compound & system & functional & remark & shortest bond length Zn-O [Å] & longest bond length Zn-O [Å] & bond length Zn-Cl (to the adsorbate) [Å] \\
\hline
hydroxyl-covered wurtzite-type ZnO(0001) bearing 5.6 bridge-bonded OH groups per square nanometer & surface Zn atom (bonded to 4 O, and to Cl of the adsorbate; 1.2 Å below the adsorbate-free surface's top heavy atom; one of 2 alike) beside reacted Cl2 (split into Cl (on Zn) and Cl (on O and Zn)), adsorption density 0.92 nm⁻² & r2SCAN+rVV10 & the slab has an unscreened polarization field; other products may be lower & 1.99 & 2.21 & 2.50 \\